Simulation summary

At the LDA level, ordered Ca2SnTe1.5Se1.5 [C2/m] (remark: doubtful: it includes the strain energy of another functional's geometry) shows an alloy formation enthalpy from the P-3m1 parent compounds Ca2SnTe3 and Ca2SnSe3 of 25.64 meV/atom. At the LDA level, Ca2SnTe2Se [C2/m] (remark: doubtful: it includes the strain energy of another functional's geometry) shows an alloy formation enthalpy from the P-3m1 parent compounds Ca2SnTe3 and Ca2SnSe3 of 32.13 meV/atom.